Simulation summary

F-43m ZnSe with [Na_Zn] = 1.4×10²¹ cm⁻³ (6.25% of Zn sites), neutral dopants on a regular lattice, r2SCAN cell of the dopant-free crystal, SOC off; r2SCAN meta-GGA (remark: the same calculation in HSE06 missed its lab check); calculated change in Eg on adding as many holes to the undoped host in jellium 0.037 eV; optical gap widening in a charged cell of the undoped host with as many holes and a uniform negative background 0.463 eV; optical effective mass of the undoped host with the same number of holes in a jellium background 0.724 m0; bare plasma frequency ωp of the pristine host at equal hole density in a uniform neutralising background 1.62 eV
Si₃Ge (P-4m2 phase) in which phosphorus substitutes for 1.04% of the silicon (3.8×10²⁰ P atoms per cubic centimeter), ordered alloy, neutral-dopant supercell, site adjacent to 4 Si atoms, cell held at the pristine r2SCAN lattice, -42m point symmetry at the site, spin-orbit coupling omitted; r2SCAN meta-GGA (remark: the same calculation in HSE06 missed its lab check; another form is close in energy, and other methods may prefer it); calculated energy gap change of the dopant-free host with an equal number of excess electrons in a homogeneous neutralizing background 0.000 eV
MgZnO2 (Pmc21) with Al on 6.25% of the Zn sites (1.3×10²¹ cm⁻³), ordered alloy, periodic array of neutral dopants, at the undoped r2SCAN lattice, no spin-orbit coupling; r2SCAN meta-GGA (remark: the same calculation in HSE06 missed its lab check); calculated energy gap change of the dopant-free host with an equal number of excess electrons in a homogeneous neutralizing background -0.030 eV; blue shift of the absorption edge of the undoped host at the same electron concentration in jellium 1.085 eV; electron effective mass from the plasma frequency (undoped host in jellium, same n) 0.505 m0; unscreened free-carrier plasma energy of the undoped crystal with as many electrons and a uniform neutralising background 1.90 eV
CdTe (F-43m) with Li on 6.25% of the Cd sites (9.0×10²⁰ cm⁻³), periodic array of neutral dopants, at the undoped r2SCAN+rVV10 lattice, no spin-orbit coupling; HSE06 on r2SCAN geometries (remark: this method missed its lab check); calculated change in Eg on adding as many holes to the undoped host in jellium 0.003 eV; optical gap widening in a charged cell of the undoped host with as many holes and a uniform negative background 0.398 eV; optical effective mass of the undoped host with the same number of holes in a jellium background 0.616 m0; bare plasma frequency ωp of the pristine host at equal hole density in a uniform neutralising background 1.42 eV